At the r2SCAN level, SrPd₄O₈ (No. 166) (temp. 600 K) shows a lattice thermal conductivity κL of an individual 100 nm crystallite along the a axis of 4.8 W/(m·K), a grain-interior phonon thermal conductivity parallel to b at 100 nm grain size of 4.8 W/(m·K) and a phonon thermal conductivity in the c direction inside one 100 nm grain of 1.3 W/(m·K).

At the r2SCAN+rVV10 level, K3NbS4 (Pnma) shows a K a-axis RMS displacement at 298 K of 0.157 Å, a K rms displacement from equilibrium along b, ⟨u_b²⟩^(1/2), at 298 K of 0.195 Å, a root-mean-square displacement of potassium along the c axis at 298 K of 0.164 Å, a Nb a-axis RMS displacement at 298 K of 0.113 Å, a Nb rms displacement from equilibrium along b, ⟨u_b²⟩^(1/2), at 298 K of 0.133 Å and a root-mean-square displacement of niobium along the c axis at 298 K of 0.115 Å.

At the r2SCAN level, SmBi2O4Cl (P4/mmm) (at 600 K) shows a cubic force at classical thermal amplitudes (% of harmonic) of 21, a percentage contribution of four-phonon processes to the scattering of heat-carrying phonons of 16 and a percentage of κ_lat carried by phonon coherences of 11.

At the r2SCAN level, Y₄Zr₃O₁₂ (No. 2) (temp. 600 K) shows a cubic force at classical thermal amplitudes (% of harmonic) of 19, a percentage contribution of four-phonon processes to the scattering of heat-carrying phonons of 7 and a percentage of κ_lat carried by phonon coherences of 24.